Calculated properties

vdW-DF-cx predicts that Rb₄AuBr₃ (space group Cmmm) has an electron effective mass of 0.58 m_e.
r2SCAN+rVV10 gives ZrSnSe₃Te (space group P3m1) (fixed ZrPtSe₃Te cell) a density of states within about 0.2 eV of the Fermi level of 0.189 states/eV per atom.